Formula  Space group  System  Method  Remark  Result
rhombohedral YZr3Al8  No. 160  scandium incorporated on the zirconium sublattice (next to 12 Al and 4 Zr), substitution level 1/12  DFT (PBEsol)  -  density of states within about 0.4 eV of the Fermi level 0.414 states/eV per atom
hexagonal ScRh3B4  No. 176  neutral rhodium vacancy, 32-atom host supercell, chemical potentials taken from the elemental phases  r2SCAN+SOC  doubtful: it includes the strain energy of another functional's geometry  formation energy 3.43 eV
triclinic Co2Ni3Ru3Ge2Si6  No. 1  -  DFT (PBEsol)  -  mean distance from Ru to its 13 nearest neighbours 2.637 Å
Hf2InN  R-3m  O substituting for N, 1 in 7  HSE06 hybrid DFT  doubtful: it includes the strain energy of another functional's geometry  substitution energy -0.48 eV
monoclinic CaAl2O4 (calcium monoaluminate)  No. 11  (010) surface plane, 9.4 Å slab  DFT (PBEsol)  -  surface energy 1.04 J/m²
hexagonal Zr3IrGa5 (10-10)  No. 189  11.5 Å slab  r2SCAN meta-GGA  -  mean distance to the nearest neighbour 2.615 Å; distance between the film's outermost nuclei 10.14 Å; shortest distance between two atoms 2.520 Å
orthorhombic InAl2As3 (010)  No. 31  12.4 Å slab  HSE06 hybrid DFT  -  electron affinity 3.85 eV
orthorhombic Ca6Zn5Ga (010)  No. 65  22.9 Å slab  r2SCAN+SOC  -  density of states within about 0.2 eV of the Fermi level 0.631 states/eV per atom
monoclinic NbSn2PtTe7Se  No. 6  -  DFT-LDA  doubtful: it includes the strain energy of another functional's geometry  formation energy -0.20 eV per atom
CaRuSn  P4/nmm  (100) surface, 6.8 Å film  r2SCAN meta-GGA  -  density of states within about 0.2 eV of the Fermi level 0.683 states/eV per atom
monoclinic Cr2Rh5  No. 15  -  DFT (PBEsol)  -  bulk modulus 290 GPa
tetragonal Li2CdSiS4 (100)  No. 82  14.0 Å slab  DFT (PBEsol)  -  surface energy 0.55 J/m²
PdNiSn  -  (010)-oriented film, ~9 Å thick, indexed on the ordered crystal's axes, outermost Pd replaced by Cu  HSE06 hybrid DFT  -  computed band gap 0.00 eV
orthorhombic LaIrIn2 (001)  No. 63  16.3 Å slab  DFT (PBEsol)  -  density of states within about 0.2 eV of the Fermi level 0.581 states/eV per atom
hexagonal GeSi5  No. 187  neutral silicon vacancy (site 5 of 5), supercell size: 48 atoms, chemical potential limit: Si-rich  r2SCAN meta-GGA  doubtful: the cell, or its vacuum, may be too small for this result  formation energy 2.93 eV
orthorhombic HfSn3O8  No. 71  neutral tin vacancy (site 2 of 2), cell size N_atoms = 24  r2SCAN meta-GGA  -  net spin moment of the cell 4 μB; largest spin moment on one atom 0.922 μB
cubic Mo6PtGa  No. 200  neutral gallium on the molybdenum site, 32-atom host supercell, chemical potentials taken from the elemental phases  HSE06 hybrid DFT  doubtful: it includes the strain energy of another functional's geometry  formation energy 0.75 eV
D022 tantalum trialuminide  No. 139  -  PBEsol+SOC  -  density of states within about 0.4 eV of the Fermi level 0.193 states/eV per atom
NbGaF6  Fm-3m  -  PET-MAD-S 1.6 (machine-learned potential)  without LO-TO splitting  highest zone-center phonon frequency 654 cm⁻¹
tetragonal HfZr3CN3  No. 99  neutral carbon vacancy, 32-atom host supercell, chemical potentials taken from the elemental phases  MS1  doubtful: it includes the strain energy of another functional's geometry  formation energy 1.44 eV
TiSn2PtSe8  P1  -  HISS  -  density of states within about 0.4 eV of the Fermi level 0.132 states/eV per atom
cubic YbPdCu4  No. 216  calcium incorporated on the ytterbium sublattice, substitution level 1/4  DFT (PBEsol)  -  substitution energy 0.48 eV
tetragonal GaAl2AsSb2 (100)  No. 119  6.4 Å slab  PBEsol+D3(BJ)  -  computed band gap 0.00 eV
monoclinic Bi4S2TeSeCl4  No. 8  -  HSE06+D3  -  energy of mixing from Bi2STeCl2 and Bi2SSeCl2 in the P3m1 structure 0.619 meV/atom
rhombohedral CdZn5S3Se3  No. 146  neutral sulfur vacancy (site 1 of 3), 24-atom host supercell, chemical potentials taken from the elemental phases  SG4  -  formation energy 3.53 eV
orthorhombic Y4AsSe3  No. 65  tellurium incorporated on the selenium sublattice (site 1 of 2), substitution level 1/12  r2SCAN meta-GGA  -  density of states within about 0.4 eV of the Fermi level 0.398 states/eV per atom
orthorhombic calcium titanium trioxide  -  cobalt incorporated on the calcium sublattice, substitution level 1/8  r2SCAN meta-GGA  -  net spin moment of the cell 3 μB; largest spin moment on one atom 2.527 μB
tetragonal Ru6CoCuAl8  No. 123  gold incorporated on the cobalt sublattice, substitution level 1/4  HSE06 hybrid DFT  -  substitution energy -0.68 eV
tetragonal La2TiZnAs2O2  No. 115  -  r2SCAN meta-GGA  -  volume 19.3 Å³ per atom
hexagonal Zr2Ge  No. 189  -  SevenNet-l3i5 (machine-learned potential)  -  formation energy -0.71 eV per atom
orthorhombic WAs2 (tungsten diarsenide)  No. 36  (110) surface plane, 12.6 Å slab  r2SCAN meta-GGA  -  mean distance to the nearest neighbour 2.448 Å; distance between the film's outermost nuclei 11.49 Å; shortest distance between two atoms 2.368 Å
orthorhombic Ni2InSn  No. 25  neutral tin vacancy (site 1 of 3), 24-atom host supercell, chemical potentials taken from the elemental phases  BEEF-vdW  doubtful: it includes the strain energy of another functional's geometry  formation energy 2.08 eV